## baddeleyite-type hafnium dioxide, Hf-site Mg adjacent to an O vacancy defect, O sublattice position coordinated by 3 Hf atoms, mean separation 2.08 Å, total spin magnetization 1 μB (charge state -1), 0 μB (charge state -2), metastable state of the -2 defect
DD-r2SCAN results
remark: the host also self-traps holes; such values missed their lab check
full width at half maximum of the emission band at 0 K for hole capture at charge -2: 0.51 eV